colquiriite-type LiSrAlF6, p-type carriers
functional: HSE06 with spin–orbit coupling
remark: The holes are so heavy that they may hop rather than move in bands, which the calculation assumes
thermoelectric power (TEP) at 300 K with doping of 1e+18 per cubic centimetre: 860 uV/K
thermoelectric power (TEP) at 300 K with doping of 1e+19 per cubic centimetre: 662 uV/K
thermoelectric power (TEP) at 300 K with doping of 1e+20 per cubic centimetre: 464 uV/K
thermoelectric power (TEP) at 300 K with doping of 1e+21 per cubic centimetre: 269 uV/K

Zn8Se7S in F-43m, electrons
functional: HSE06 with spin–orbit coupling
thermoelectric power (TEP) at 300 K with doping of 1e+18 per cubic centimetre: -249 uV/K
thermoelectric power (TEP) at 300 K with doping of 1e+19 per cubic centimetre: -90 uV/K
thermoelectric power (TEP) at 300 K with doping of 1e+20 per cubic centimetre: -24 uV/K

PdSe2O5 in C2/c, p-type carriers
functional: r2SCAN with spin–orbit coupling
remark: The undoped crystal's own electrons and holes change the coefficient by 10 μV/K or more up to 10¹⁸ per cm³ at 900 K, and the second set's often at heavier doping and lower temperature too. Those values hang on the gap, and on giving electrons and holes the same relaxation time. r2SCAN usually makes a gap too narrow. HSE06 gives these bands a gap of 2.84 eV
thermoelectric power (TEP) at 300 K with doping of 1e+18 per cubic centimetre: 716 uV/K
thermoelectric power (TEP) at 300 K with doping of 1e+19 per cubic centimetre: 518 uV/K
thermoelectric power (TEP) at 300 K with doping of 1e+20 per cubic centimetre: 320 uV/K
thermoelectric power (TEP) at 300 K with doping of 1e+21 per cubic centimetre: 126 uV/K

Ag2VO2(PO4) in C2/m, electrons
functional: HSE06 with spin–orbit coupling
thermoelectric power (TEP) at 300 K with doping of 1e+18 per cubic centimetre: -758 uV/K
thermoelectric power (TEP) at 300 K with doping of 1e+19 per cubic centimetre: -560 uV/K
thermoelectric power (TEP) at 300 K with doping of 1e+20 per cubic centimetre: -360 uV/K
thermoelectric power (TEP) at 300 K with doping of 1e+21 per cubic centimetre: -155 uV/K